| Formula | Case | Functional | Remark | Result |
|---|---|---|---|---|
| single gas-phase pair of neutral Mg and Tl atoms | lowest electronic state found, relative to the separate atoms | scalar-relativistic ωB97M-V | not checked against measurements; lacks spin-orbit coupling, which matters here | interaction energy (1.5 Å apart) 17.81 eV; interaction energy (1.6 Å apart) 12.64 eV; interaction energy (1.8 Å apart) 6.349 eV; interaction energy (2 Å apart) 3.089 eV; interaction energy (2.2 Å apart) 1.374 eV; interaction energy (2.4 Å apart) 0.480 eV |
| single gas-phase pair of neutral Co and Te atoms | lowest electronic state found, relative to the separate atoms | scalar-relativistic LDA | not checked against measurements | interaction energy (0.7 Å apart) 648.9 eV; interaction energy (0.8 Å apart) 396.5 eV; interaction energy (0.9 Å apart) 248.3 eV; interaction energy (1 Å apart) 154.3 eV; interaction energy (1.1 Å apart) 94.67 eV; interaction energy (1.2 Å apart) 58.77 eV |
| single gas-phase pair of neutral Sc and Sn atoms | lowest electronic state found, relative to the separate atoms | scalar-relativistic ωB97M-V | not checked against measurements | interaction energy (2 Å apart) 2.269 eV; interaction energy (2.2 Å apart) 0.448 eV; interaction energy (2.4 Å apart) -0.744 eV |
| single gas-phase pair of neutral Ga and Pt atoms | lowest electronic state found, relative to the separate atoms | scalar-relativistic ωB97M-V | not checked against measurements; lacks spin-orbit coupling, which matters here | interaction energy (1 Å apart) 185.5 eV; interaction energy (1.1 Å apart) 116.9 eV; interaction energy (1.2 Å apart) 72.62 eV; interaction energy (1.3 Å apart) 44.52 eV; interaction energy (1.4 Å apart) 26.57 eV; interaction energy (1.5 Å apart) 15.08 eV |
| single gas-phase pair of neutral Ru and Xe atoms | lowest electronic state found, relative to the separate atoms | scalar-relativistic PBE0 | not checked against measurements | interaction energy (2.4 Å apart) 0.823 eV; interaction energy (2.6 Å apart) 0.482 eV; interaction energy (2.8 Å apart) 0.208 eV; interaction energy (3 Å apart) 0.086 eV; interaction energy (3.25 Å apart) 0.022 eV |
| single gas-phase pair of neutral Na and La atoms | lowest electronic state found, relative to the separate atoms | scalar-relativistic MP2 | not checked against measurements | interaction energy (0.2 Å apart) 10784.9 eV; interaction energy (0.25 Å apart) 6647.1 eV; interaction energy (0.3 Å apart) 4415.9 eV; interaction energy (0.35 Å apart) 3049.8 eV; interaction energy (0.4 Å apart) 2145.0 eV; interaction energy (0.45 Å apart) 1548.3 eV |
| single gas-phase pair of neutral O and Ag atoms | lowest electronic state found, relative to the separate atoms | scalar-relativistic r2SCAN | not checked against measurements | interaction energy (0.2 Å apart) 7130.4 eV; interaction energy (0.25 Å apart) 4423.6 eV; interaction energy (0.3 Å apart) 2883.1 eV; interaction energy (0.35 Å apart) 1973.3 eV; interaction energy (0.4 Å apart) 1409.1 eV; interaction energy (0.45 Å apart) 1032.4 eV |
| single gas-phase pair of neutral Cd and Hg atoms | lowest electronic state found, relative to the separate atoms | scalar-relativistic CCSD(T) | not checked against measurements | interaction energy (2.6 Å apart) 0.486 eV; interaction energy (2.8 Å apart) 0.209 eV; interaction energy (3 Å apart) 0.077 eV |
| single gas-phase pair of neutral He and Na atoms | lowest electronic state found, relative to the separate atoms | scalar-relativistic PBE0 | not checked against measurements | interaction energy (0.05 Å apart) 4641.2 eV; interaction energy (0.07 Å apart) 2991.9 eV; interaction energy (0.1 Å apart) 1814.8 eV; interaction energy (0.125 Å apart) 1291.1 eV; interaction energy (0.15 Å apart) 955.9 eV; interaction energy (0.2 Å apart) 565.5 eV |
| single gas-phase pair of neutral Li and Hg atoms | lowest electronic state found, relative to the separate atoms | scalar-relativistic ωB97M-V | not checked against measurements | interaction energy (0.9 Å apart) 59.15 eV; interaction energy (1 Å apart) 38.89 eV; interaction energy (1.1 Å apart) 26.03 eV; interaction energy (1.2 Å apart) 17.76 eV; interaction energy (1.3 Å apart) 12.32 eV; interaction energy (1.4 Å apart) 8.641 eV |
| an isolated pair of neutral O and F atoms | lowest electronic state found, relative to the separate atoms | scalar-relativistic r2SCAN | not checked against measurements | interaction energy (0.3 Å apart) 770.3 eV; interaction energy (0.35 Å apart) 534.4 eV; interaction energy (0.4 Å apart) 374.1 eV; interaction energy (0.45 Å apart) 263.9 eV; interaction energy (0.5 Å apart) 186.9 eV; interaction energy (0.6 Å apart) 94.54 eV |
| single gas-phase pair of neutral He and S atoms | lowest electronic state found, relative to the separate atoms | scalar-relativistic r2SCAN | not checked against measurements | interaction energy (1.2 Å apart) 3.219 eV; interaction energy (1.3 Å apart) 2.505 eV; interaction energy (1.4 Å apart) 2.137 eV; interaction energy (1.5 Å apart) 1.957 eV; interaction energy (1.6 Å apart) 1.879 eV; interaction energy (1.8 Å apart) 1.084 eV |
| single gas-phase pair of neutral Ar and Fe atoms | lowest electronic state found, relative to the separate atoms | scalar-relativistic CCSD(T) | not checked against measurements | interaction energy (1.1 Å apart) 46.24 eV; interaction energy (1.2 Å apart) 31.31 eV; interaction energy (1.3 Å apart) 21.21 eV; interaction energy (1.4 Å apart) 14.50 eV; interaction energy (1.6 Å apart) 7.022 eV; interaction energy (1.8 Å apart) 3.462 eV |
| single gas-phase pair of neutral P and Xe atoms | lowest electronic state found, relative to the separate atoms | scalar-relativistic ωB97M-V | not checked against measurements | interaction energy (3.25 Å apart) 0.152 eV; interaction energy (3.5 Å apart) 0.047 eV; interaction energy (3.75 Å apart) 0.003 eV |
| single gas-phase pair of neutral Li and In atoms | lowest electronic state found, relative to the separate atoms | scalar-relativistic ωB97M-V | not checked against measurements | interaction energy (0.8 Å apart) 79.37 eV; interaction energy (0.9 Å apart) 50.59 eV; interaction energy (1 Å apart) 32.94 eV; interaction energy (1.1 Å apart) 22.00 eV; interaction energy (1.2 Å apart) 15.03 eV; interaction energy (1.3 Å apart) 10.44 eV |
| single gas-phase pair of neutral N and Sb atoms | lowest electronic state found, relative to the separate atoms | scalar-relativistic r2SCAN | not checked against measurements | interaction energy (1 Å apart) 63.25 eV; interaction energy (1.1 Å apart) 38.56 eV; interaction energy (1.2 Å apart) 21.84 eV; interaction energy (1.3 Å apart) 11.04 eV; interaction energy (1.4 Å apart) 4.311 eV; interaction energy (1.5 Å apart) 0.309 eV |
| Be–Be pair (neutral atoms, isolated) | lowest electronic state found, relative to the separate atoms | scalar-relativistic CCSD(T) | not checked against measurements | interaction energy (0.05 Å apart) 3516.2 eV; interaction energy (0.07 Å apart) 2280.9 eV; interaction energy (0.1 Å apart) 1403.5 eV; interaction energy (0.125 Å apart) 1020.3 eV; interaction energy (0.15 Å apart) 778.1 eV; interaction energy (0.2 Å apart) 492.3 eV |
| single gas-phase pair of neutral He and Au atoms | lowest electronic state found, relative to the separate atoms | scalar-relativistic PBE0 | not checked against measurements | interaction energy (0.8 Å apart) 51.98 eV; interaction energy (0.9 Å apart) 31.84 eV; interaction energy (1 Å apart) 19.68 eV; interaction energy (1.1 Å apart) 12.26 eV; interaction energy (1.2 Å apart) 7.733 eV; interaction energy (1.3 Å apart) 4.972 eV |
| single gas-phase pair of neutral C and Sb atoms | lowest electronic state found, relative to the separate atoms | scalar-relativistic r2SCAN | not checked against measurements; the basis may hold a barely bound electron too tightly | interaction energy (0.15 Å apart) 10050.2 eV |
| single gas-phase pair of neutral He and Cl atoms | lowest electronic state found, relative to the separate atoms | scalar-relativistic PBE0 | not checked against measurements | interaction energy (1.2 Å apart) 5.911 eV; interaction energy (1.3 Å apart) 4.181 eV; interaction energy (1.4 Å apart) 2.946 eV; interaction energy (1.5 Å apart) 2.067 eV; interaction energy (1.6 Å apart) 1.443 eV; interaction energy (1.8 Å apart) 0.693 eV |
| an isolated pair of neutral Sn and Pt atoms | lowest electronic state found, relative to the separate atoms | scalar-relativistic r2SCAN | not checked against measurements; lacks spin-orbit coupling, which matters here | interaction energy (1.1 Å apart) 199.9 eV; interaction energy (1.2 Å apart) 128.8 eV; interaction energy (1.3 Å apart) 83.02 eV; interaction energy (1.4 Å apart) 52.33 eV; interaction energy (1.5 Å apart) 31.78 eV; interaction energy (1.6 Å apart) 18.20 eV |
| single gas-phase pair of neutral H and Ba atoms | lowest electronic state found, relative to the separate atoms | scalar-relativistic PBE0 | not checked against measurements | interaction energy (0.05 Å apart) 10381.8 eV; interaction energy (0.07 Å apart) 6478.5 eV; interaction energy (0.1 Å apart) 3761.1 eV; interaction energy (0.125 Å apart) 2612.4 eV; interaction energy (0.15 Å apart) 1919.9 eV; interaction energy (0.2 Å apart) 1153.7 eV |
| single gas-phase pair of neutral Y and Pt atoms | lowest electronic state found, relative to the separate atoms | scalar-relativistic Hartree-Fock | not checked against measurements | interaction energy (0.35 Å apart) 10282.6 eV; interaction energy (0.4 Å apart) 7081.2 eV; interaction energy (0.45 Å apart) 4968.3 eV; interaction energy (0.5 Å apart) 3517.2 eV; interaction energy (0.6 Å apart) 1887.1 eV; interaction energy (0.7 Å apart) 1094.3 eV |
| single gas-phase pair of neutral As and Kr atoms | lowest electronic state found, relative to the separate atoms | scalar-relativistic LDA | not checked against measurements | interaction energy (3.5 Å apart) -0.054 eV; interaction energy (3.75 Å apart) -0.054 eV |